## rutile GeO₂ in P4₂/mnm, no. 136, N interstitial defect
DD-RSH-CAM results
remark: a lower state may be missing; a further charge may be stable; this method missed its lab check
most positive stable charge: 3 e

## Ni(tmeda)Cl₂* + Al* → Ni(tmeda)Cl* + AlCl* on the Ni(111) surface, tmeda: tetramethylethylenediamine
rev-vdW-DF2 results
remark: this method puts whole depositions too far uphill
ΔE of reaction with adsorbates at infinite separation: -1.66 eV

## GeSe₂ (amorphous), one NH3 molecule, at one cell's lowest site, centred 2.62 Å from the nearest atom of the undisturbed glass, closest contact N to Ge 2.25 Å
r²SCAN on r²SCAN+rVV10 geometries results
remark: not checked against measurements; a learned potential made the glass
solution energy (relative to the free gas, negative if bound): -0.31 eV

## α-cristobalite SiO₂(101) with a single-silanol density of 4.9 nm⁻², band of the Hf-O stretch of OH bonded to Hf (mixed with the Hf-O stretch of O bonded to Hf and Ti; Hf-O stretch of OH bonded to Hf and Ti; one mode per cell) at the reacting site after the step Hf-O-H* + TiCl4 → Hf-O-TiCl3* + HCl (earlier: HfCl4 binds at O-H and loses Cl as HCl, then H2O replaces the grafted group's Cl with OH, releasing HCl (three times)), 1.6 nm² cell
r²SCAN+rVV10 results
remark: such values missed their lab check in r2SCAN+rVV10; the product may have lower forms; less sure, as it couples to atoms that were held
ω_harm: 634 cm-1
harmonic freq. (deuterated, H → D): 621 cm-1

## subsurface N_i beneath Si/Ti-terminated Ti₅Si₃(0001), the most weakly bound atom of an adsorbed layer of 4.2 N atoms/nm² (2 per cell), with the others left on the surface, most stable site 2.15 to 4.3 Å deep
rev-vdW-DF2 results
frequency ν of the softest of the three localized N modes with the host held fixed: 467 cm-1
middle of three vibrational eigenfrequencies with only the N atom free to move: 481 cm-1
vibrational wavenumber of N in the frozen host (highest of its three modes): 486 cm-1

## Zn-doped layered hexagonal BeO (25% of cation sites, layers held flat), stress-free, one quasi-random Be36Zn12O48 cell
HSE06 on r²SCAN+rVV10 geometries results
remark: not checked against measurements
relative energy with respect to the wurtzite phase: 237.7 meV per formula unit

## wurtzite AlN in P63mc, Zr on Al's site, charge -1, 2 unpaired electrons, no free-carrier scattering, 1e20 defects/cm³
PBEsol (partly with r²SCAN force constants) + T-matrix and Boltzmann transport results
remark: the same calculation in r2SCAN missed its lab check on dopants that give free carriers; the defect's scattering is probably a little low; leaves out scattering by the defect's spin or reorientation; from a small supercell, whose images affect the defect strongly
average defect scattering rate of 2 THz phonons from the force-constant difference alone: 1.3 ns⁻¹
average defect scattering rate of 3 THz phonons from the force-constant difference alone: 8.9 ns⁻¹
average defect scattering rate of 4 THz phonons from the force-constant difference alone: 52 ns⁻¹
average defect scattering rate of 6 THz phonons from the force-constant difference alone: 160 ns⁻¹
average defect scattering rate of 8 THz phonons from the force-constant difference alone: 130 ns⁻¹
average defect scattering rate of 12 THz phonons from the force-constant difference alone: 110 ns⁻¹

## bare rutile TiO2(110), Si atom (in C3H9Si; bonded to 3 C, and to O of the surface) of reacted SiMe3Cl (split into C3H9Si (on O) and Cl (on Ti)), coverage 0.87 per nm²
r²SCAN ΔSCF on r²SCAN+rVV10 geometries results
remark: its lab check passed, but had no case like this; other products may be lower
BE(Si 2p3/2) relative to E_vac of the surface prior to adsorption (single-line experimental calibration): 106.10 eV

## Si(111) surface with each topmost Si atom bonded to one Br atom, etch step (*Si)3SiBr + HF(g) → (*Si)2SiBrF + *SiH (HF breaking the Si-Si back bond), 1.15 nm² cell
r²SCAN+rVV10 results
remark: this method missed its lab check on barriers; a higher saddle may lie on the way; other bonds change too; the product probably lies well above its usual form
reverse activation barrier: 1.58 eV

## gaseous NbCl4(OiPr), name: tetrachloro(isopropoxo)niobium
r²SCAN-D4//ωB97X-D3(BJ) results
remark: not checked against measurements; the ion is at best metastable
ionization energy (adiabatic): 9.34 eV

## (10-14) surface of CoCl₂ with one extra CoCl₂ unit, ligand transfer Cl* + H(Me2amd) → Me2amd* + HCl (Me2amd = N,N'-dimethylacetamidinate), which hands Me2amd to the added Co atom (originally bonded to 4 Cl), 1.49 nm² cell
r²SCAN+rVV10 results
Bader charge of the reacting Co at the TS: 1.19 e
Bader charge of the reacting Cl at the TS: -0.31 e
Bader charge of the reacting H at the TS: 0.33 e

## gaseous Ni(C2H4)(CO), name: carbonyl(ethylene)nickel
binary-encounter-Bethe (BEB) theory on Hartree-Fock orbitals with an ωB97M-V threshold results
remark: not checked against measurements; its ionization threshold is unsure
total electron-impact ionization cross section at 8 eV: 0.0758 Å²
total electron-impact ionization cross section at 10 eV: 0.409 Å²
total electron-impact ionization cross section at 12 eV: 0.813 Å²
total electron-impact ionization cross section at 15 eV: 1.65 Å²

## added carbon atom in amorphous Ta₅₀C₂₅N₂₅, in one cell, at the highest saddle of the easiest endless path, with nearby atoms N 1.92, Ta 2.10, Ta 2.16, Ta 2.18, Ta 2.33 Å away, without zero-point energy
PBEsol on rescaled r²SCAN geometries results
remark: not checked against measurements; exchange with the host's own atoms wasn't searched, and may be easier; for H in metallic glasses such barriers are mostly above the measured ones; a learned potential made the glass
activation energy of permeation per atom, from diamond: 2.79 eV

## pre-reaction complex of the gas-phase protolysis AlH(CH₃O)(CH₃) + CH₃OH → AlH(CH₃O)₂ + CH₄, singlet
ωB97M-V//ωB97X-D3(BJ) results
remark: not checked against measurements
H − H(separated reactants) at 298 K: -84.2 kJ/mol

## GaN(0001) at θ(F) = 0.75 ML with respect to top-layer Ga, ligand transfer F* + SiCl4 → Cl* + SiFCl3, which hands Cl to a top Ga atom (originally bonded to 3 N and 3 F), 1.40 nm² cell
r²SCAN+rVV10 results
remark: other bonds change too; the polar slab has an unscreened field
ΔE_ZPE for the barrier measured from the adsorbed state: 0.00 eV
zero-point contribution to the energy of the transition state above the separated reactants: 0.00 eV
ZPE(separated products) − ZPE(separated reactants): 0.01 eV

## Al₄Sb₃As in P-43m, no. 215, Hf dopant on an Al site, an ordered alloy
DD-RSH-CAM results
remark: spin-orbit coupling matters here, and is left out; less sure for a partly filled d or f shell; this method missed its lab check
(+1/0) charge transition level above the VBM: 1.12 eV
(+1/0) charge transition level below the CBM: 0.36 eV

## gas-phase dissociative ionization e⁻ + BMe2(NiPr2) → BMe(NiPr2)⁺ + CH3 + 2 e⁻
PBE0-D3(BJ)//ωB97X-D3(BJ) results
remark: not checked against measurements
reaction threshold energy from thermochemistry at 0 K: 9.33 eV

## reaction Sc(N(CH3)2)3* → Sc(CH3NCH2)(N(CH3)2)2* + H* on Al/Sc-terminated Al3Sc(111) precovered with 15.3 Al per nm², 2.03 nm² cell
rev-vdW-DF2 results
remark: this method missed its lab check on clean surfaces' barriers; the surface itself rearranges; an adsorbed state may be short-lived; the barrier may be far too high, as the path may not begin at the reactant's lowest pose; only an estimate, as no saddle converged
activation energy (Ea) relative to the adsorbed reactant state: 1.29 eV

## MoH2(EtCp)2 adsorbed on Mo(110) precovered with 1.7 (EtCp) per nm², 1.75 nm² cell
RPBE//rev-vdW-DF2 results
remark: the same calculation in rev-vdW-DF2 missed its lab check on clean surfaces; an adsorbate's ring lies on the surface, and has nearly left its metal; it may split as it lands
change in E_ads with respect to the pristine surface (positive = less strongly bound): 1.73 eV

## (OH + H)/GaAs(110) (one Ga-OH bond per top Ga, one As-H bond per top As), C atom (in C6H18HfN3; bonded to 3 H and N; one of 6 alike) of the adsorbed product of the step O-H* + Hf(NMe2)4 → O-Hf(NMe2)3* + HNMe2, coverage 0.74 per nm²
r²SCAN ΔSCF on r²SCAN+rVV10 geometries results
remark: not checked against measurements; the surface is metastable, as it has a lower form; the product may have lower forms
C 1s CLS referenced to C bonded to 3 H and N in free Hf(NMe2)4, average of 8 like atoms: -0.81 eV
initial-state component of the C 1s core-level shift (CLS) with respect to C bonded to 3 H and N in the free Hf(NMe2)4 molecule, averaged over the 8 such atoms: 0.29 eV
final-state part of the C 1s binding-energy shift vs. the mean of 8 C atoms bonded to 3 H and N in gas-phase Hf(NMe2)4: -1.10 eV

## rhombohedral perovskite LaAlO₃, F dopant on an O site neighboring a Sr dopant on a La site, charge 0, atom: O with 2 Al at 1.89 Å, 3 La at 2.57 to 2.76 Å and 1 Sr at 2.61 Å, 2.6 Å from the defect
HSE06 ΔSCF on r²SCAN geometries results
remark: such values missed their lab check
O 1s BE shift vs. pristine crystal: -0.10 eV

## Si0.5Ge0.5(100), with OH on each dimer's Si and H on its Ge, on alternate sides of the row, N atom (in C8H26N4Sn; bonded to 2 C and Sn; accepting an H bond from O) of reacted Sn(NMe2)4 (turned into C8H26N4Sn (with H2 from the slab, on Ge)), coverage 0.82 per nm²
r²SCAN ΔSCF on r²SCAN+rVV10 geometries results
remark: not checked against measurements; one random arrangement of the alloy; other products may be lower
N 1s CLS w.r.t. N coordinated to 2 C and 1 Sn in a free Sn(NMe2)4 molecule: -0.46 eV
initial-state contribution to the N 1s core-level shift relative to N bonded to 2 C and Sn in gas-phase Sn(NMe2)4: 0.94 eV
core-hole screening contribution to the nitrogen 1s shift relative to N bonded to 2 C and Sn in gaseous Sn(NMe2)4: -1.40 eV

## reaction Hf(MeCp)2* → Hf(MeCp)* + (MeCp)* on Hf/N-terminated HfN(100)
harmonic transition-state theory on optB88-vdW//rev-vdW-DF2 results
remark: the same calculation in rev-vdW-DF2 missed its lab check on barriers; only an estimate, as no saddle converged
log10(kf/s⁻¹) at 200 °C: 7.2
log10(kf/s⁻¹) at 300 °C: 8.3
log10(kf/s⁻¹) at 400 °C: 9.1
log10 of the reverse rate constant in s⁻¹ at 300 °C, per site at unit coverages: 7.7

## single platinum adatom supported on monolayer PtS₂ in the 1T phase
DFT-PBEsol results
remark: the same calculation in r2SCAN+rVV10 missed its lab check on barriers
lowest hopping diffusion barrier: 0.100 eV

## gaseous Sb(SiH3)3, name: tris(silyl)antimony
binary-encounter-Bethe (BEB) theory on G0W0 levels//ωB97X-D3(BJ) results
remark: not checked against measurements
Maxwellian EII rate coefficient at kT_e = 2 eV: 8.8e-16 m³/s
Maxwellian EII rate coefficient at kT_e = 3 eV: 6.4e-15 m³/s
Maxwellian EII rate coefficient at kT_e = 5 eV: 3.7e-14 m³/s
Maxwellian EII rate coefficient at kT_e = 10 eV: 1.7e-13 m³/s

## indium substituted for aluminum near the interface of amorphous Al₂O₃ with the (001) face of bixbyite In₂O₃, 5.7 Å into the amorphous Al2O3 from interface 1, at a site bonded to 6 O
hybrid DFT (HSE06) results
remark: one site in one model; shallow levels aren't counted
stable net charge for EF anywhere between Ev and Ec of bixbyite In₂O₃: 0.00 e

## polar Pca2_1 Hf₀.₅Zr₀.₅O₂(001) slab between the Ti faces of two TiN(111) electrodes shorted together, 8 cation planes thick, ordered alloy, rock-salt TiN strained to fit the film, single domain, polarization counted from cubic fluorite, with Al in place of all the outermost cations and 1/2 O removed for each outermost cation at its top interface
TASK on r²SCAN+rVV10 geometries results
remark: not checked against measurements; an interface reacted
difference in average electron barrier height of the two interfaces (polarization up minus down): -0.24 eV

## pristine wurtzite ZnO(10-10), surface Zn atom (bonded to 3 O, and to N of the adsorbate; 0.1 Å above the adsorbate-free surface's top heavy atom; one of 2 alike) beside the adsorbed product of the step Sn(NMe2)4 → Sn(NMe2)3* + NMe2*, coverage 0.75 per nm²
HSE06 ΔSCF on r²SCAN+rVV10 geometries results
remark: its lab check passed, but had no case like this; its calibration, in a metal, may not carry over; the product may have lower forms
BE(Zn 2p3/2) relative to E_vac of the surface prior to adsorption (single-line experimental calibration): 1026.08 eV

## free-standing (001) slab of polar orthorhombic (Pca21) HfO₂ with 2 cation layers, polar axis c, with 2 H2O taken up on each face per 26 Å² cell
r²SCAN+rVV10 results
remark: not checked against measurements; it may have no barrier to the lower form; only metastable
ECoN in cation layer 1 (numbered from the positive face of the polarization): 6.6
ECoN in cation layer 2 (numbered from the positive face of the polarization): 7.5

## MgZnSe2 in P-4m2, Sn on Se's site, an ordered alloy
hybrid DFT (HSE06) results
remark: a charge may not be stable; the host's gap may be too narrow
(+3/+2) charge transition level above the VBM: 0.93 eV
(+3/+2) charge transition level below the CBM: 2.01 eV
(+2/+1) charge transition level above the VBM: 1.00 eV
(+2/+1) charge transition level below the CBM: 1.95 eV

## otherwise adsorbate-free AlAs(110) surface, reaction In(CH3)2* → InCH3* + CH3* (decomposition of an adsorbed fragment; the group's CH3 moves to a surface Al atom that is three or more bonds from its site, and its In atom bonds to a surface As atom that is two bonds from its site) at two bonded surface atoms (Al-CH3 and As-In(CH3)2), 1.36 nm² cell
r²SCAN+rVV10 results
remark: this method missed its lab check on barriers
Ea: 0.19 eV
barrier for the reverse reaction: 0.18 eV

## an α-In2Se3-type monolayer of Ga2S2Se (S-Ga-S-Ga-Se from the bottom), the polar form is the one with its fourfold metal below, uniform polarization reversal at fixed lattice, starting with the fourfold metal below and sixfold above, s is the path length over all atoms
r²SCAN+rVV10 results
remark: not checked against measurements
Δz of the middle anion above the metals' average at s = 4.28 Å: -0.33 Å